AlN, layered hexagonal, buckling suppressed by constraint, Gd dopant on 33.3% of cation sites, lattice-matched in plane to wurtzite (0001), biaxially strained by -2%, one SQS supercell (Al32Gd16N48) / r2SCAN+rVV10 / volume/cation 25.21 Å^3 / axial ratio c/a 1.646 / average in-plane normal stress, (σ_1 + σ_2)/2, tension positive -19.6 GPa
*MoCl4 → *MoCl3 + *Cl on Mo(110) predosed with chlorine to 8.0 atoms nm⁻², periodic surface cell of 1.12 square nanometres / r2SCAN+rVV10//rev-vdW-DF2 (remark: the same calculation in rev-vdW-DF2 missed its lab check on clean surfaces' barriers; the barrier may be far too high, as the path may not begin at the reactant's lowest pose) / transition-state destabilization relative to the clean surface, both energies referenced to the gas (positive = less stable) 5.56 eV
scandium-doped wurtzite GaN (45.8% of cation sites), zero stress, one Ga26Sc22N48 special quasirandom structure (SQS), single-domain / DFT (PBEsol) (remark: the same calculation in r2SCAN+rVV10 missed its lab check) / d33 27.5 pm/V / d31 -10.0 pm/V / d15 -3.1 pm/V / d33,f with in-plane substrate clamping, along c 12.88 pm/V
F atom loss from gaseous CF3CF2CHF2 to form CF3CF2CHF, parent molecule: 1,1,1,2,2,3,3-heptafluoropropane / B2GP-PLYP-D3(BJ)//ωB97X-D3(BJ) (remark: not checked against measurements) / energy required to break the bond at T = 0 K 4.88 eV